Hg1 Mg1 Te3 Zn1 in No. 20 / DFT-PBEsol / effective mass of electrons: 0.08 m_0
I2 Mn1, freestanding sheet, uniaxial strain εxx = +2%, x ∥ shortest lattice vector / DFT-PBEsol / lattice parameter along the a axis: 4.125 angstrom / unit cell dimension b: 6.999 angstrom / average distance from each atom to its closest neighbor: 2.853 angstrom / distance between the outermost atomic planes: 3.239 angstrom / minimum distance from I to its nearest neighbors: 2.853 angstrom / distance from I to its farthest first-shell neighbor: 2.864 angstrom
CaCu5-type LaCo5 in No. 191 / DFT-PBEsol / magnetization M: 1.2 Bohr magnetons per atom [observed: saturation moment per atom = 1.18 μB (CaCu5 type, 4.2 K)]
C3 Hf2 N3 Zr4 in No. 12, under biaxial strain of +2.4% in the (100) plane, other dimensions fixed / DFT-PBE / average distance from each atom to its closest neighbor: 2.317 angstrom / minimum distance from Zr to its nearest neighbors: 2.323 angstrom / distance from Zr to its farthest first-shell neighbor: 2.394 angstrom
S4 Se4 Sn3 Ti1 in No. 156, +0.75% (0001) biaxial strain / DFT-PBE / calculated minimum vertical band gap: 0.361 eV
Al1 In1 N4 Y2 in No. 156, P3m1 ordering, 30% unlike pairs / MACE-MPA-0 (machine-learned potential) / relative energy taking the P3m1 atomic ordering with 40% unlike-species pairs as zero: 20.10 meV/atom
N1 W2 in No. 162, -2% (0001) biaxial strain / optB88-vdW / density of states N(E) averaged over approximately EF ± 0.2 eV: 0.695 states/eV per atom / mean in-plane stress σ∥ (positive = tensile): -1.312 GPa
zinc-blende AlAs in No. 216, using the GaAs cell parameters / DFT-PBEsol / average distance from each atom to its closest neighbor: 2.451 angstrom / mean distance between the aluminum site and the 4 closest atoms: 2.451 angstrom
As4 In5 P1 in No. 119 / DFT-PBEsol / atomic volume: 28 Å³/atom
Al2GaNP2 in P3m1 / DFT-PBEsol / lattice parameter along the a axis: 3.643 angstrom / unit-cell parameter c: 8.969 angstrom / crystallographic density Dx: 3.216 g/cm^3 / average distance from each atom to its closest neighbor: 2.138 angstrom
Li6 Si1 Te8 W1 in No. 111 / DFT-PBE / crystallographic density Dx: 3.618 g/cm^3 / average distance from each atom to its closest neighbor: 2.634 angstrom / lattice parameter along the a axis: 6.671 angstrom / unit-cell parameter c: 13.14 angstrom / first-shell ⟨d⟩ at the Te site: 2.672 angstrom
scheelite-type HfGeO4 / LAK / calculated Eg: 5.1 eV